Calculated properties

Calculations on Ga$_{2}$Nb [Cmmm, no. 65] with r²SCAN yield a formation energy of -0.33 eV/atom. Calculations on AlBN2 [Pna21] with r²SCAN yield a formation energy of -1.27 eV/atom. With r²SCAN+rVV10, we obtain for TaCuCs$_{2}$Se$_{4}$ [P1, no. 1] a formation energy of -1.11 eV/atom. With SCAN, we obtain for Zr$_{10}$Hf$_{5}$YO$_{29}$Cl [P1, no. 1] a formation energy of -3.57 eV/atom. Calculations on LuAlO$_{3}$ (LuAP) [P6$_{3}$cm, no. 185] with r²SCAN yield a formation energy of -3.55 eV/atom. With r²SCAN+rVV10, we obtain for Sr$_{3}$(BO$_{3}$)$_{2}$ (strontium orthoborate) [R$\bar{3}$c, no. 167] a formation energy of -3.15 eV/atom. Calculations on MgCdS2 [Pna21] with HSE yield a formation energy of -1.18 eV/atom. With r²SCAN, we obtain for Nb2Rh10PSe [P4/mmm] (no spin) a formation energy of -0.57 eV/atom. With r²SCAN+rVV10, we obtain for alpha-niobyl phosphate a formation energy of -2.74 eV/atom. In experiments on SiO2 (α quartz, P3121), the formation enthalpy is -911 kJ/mol (298.15 K). With r²SCAN, we obtain for SiO2 [I41/amd] a formation energy of -2.80 eV/atom. With r²SCAN+rVV10, we obtain for BiCa$_{4}$Sr$_{12}$As$_{3}$Te$_{10}$ [R$\bar{3}$m, no. 166] a formation energy of -1.79 eV/atom. With r²SCAN, we obtain for ZnBa$_{3}$O$_{4}$ [R$\bar{3}$c, no. 167] a formation energy of -2.50 eV/atom. Calculations on Bi$_{3}$NaO$_{8}$ [Cmmm, no. 65] with r²SCAN+rVV10 yield a formation energy of -1.04 eV/atom. With r²SCAN, we obtain for Zr$_{4}$Si$_{4}$As$_{2}$SeS [P4mm, no. 99] a formation energy of -1.03 eV/atom. Calculations on AlTlO$_{2}$ [Pna2$_{1}$, no. 33] with r²SCAN yield a formation energy of -2.33 eV/atom. Calculations on ReTa$_{2}$RhBi$_{12}$O$_{28}$ [P1, no. 1] with HSE yield a formation energy of -1.44 eV/atom. Calculations on LaBaSbS$_{2}$ [P4/nmm, no. 129] with r²SCAN+rVV10 yield a formation energy of -2.01 eV/atom. Calculations on CdPd$_{3}$Zr$_{3}$As$_{2}$ [Imm2, no. 44] with r²SCAN+rVV10 yield a formation energy of -0.75 eV/atom. Calculations on Zr$_{4}$Hf$_{2}$SiBr$_{12}$ [P$\bar{1}$, no. 2] with r²SCAN+rVV10 yield a formation energy of -1.40 eV/atom. Calculations on TaLiO$_{2}$ [R$\bar{3}$m, no. 166] with r²SCAN yield a formation energy of -2.56 eV/atom. Calculations on MoNbO$_{4}$ [P2$_{1}$, no. 4] with r²SCAN yield a formation energy of -2.44 eV/atom. When In2Se3 (hexagonal) is measured, the formation enthalpy is -343 kJ/mol. With r²SCAN+rVV10, we obtain for In2Se3 [Cm] (no spin) a formation energy of -0.64 eV/atom. Calculations on MgLi$_{2}$O$_{2}$ [P6$_{3}$/mmc, no. 194] with r²SCAN+rVV10 yield a formation energy of -2.31 eV/atom. Calculations on Al$_{2}$TaHf [I4/mmm, no. 139] with r²SCAN yield a formation energy of -0.34 eV/atom.